Calculated properties

Compound	Space group	Case	Method	Remark	net p-electron spin within the atom's projector augmented-wave sphere [electrons]
monoclinic HfO2	P21/c	(S_O–Cu_i) defect complex, charge 0, spin 1/2, on the O site with 3 Hf at a mean 2.08 Å, about C1 symmetry, nucleus: O with 4 Hf at 2.14 to 2.28 Å, 3.01 Å from the atom with the most spin	HSE06	this charge is never the stable one	0.030
alpha-Al2O3	-	(Hf_Al–Mg_Al) defect complex, charge +1, spin 1/2, about C1 symmetry, nucleus: O with 3 Al at 1.84 to 2.02 Å and 1 Mg at 2.36 Å, with the most spin	HSE06	-	0.507
m-ZrO2	-	Ir_Zr, charge 0, spin 1/2, about C1 symmetry, nucleus: O with 3 Zr at 2.08 to 2.15 Å, 2.77 Å from the atom with the most spin	HSE06	-	0.030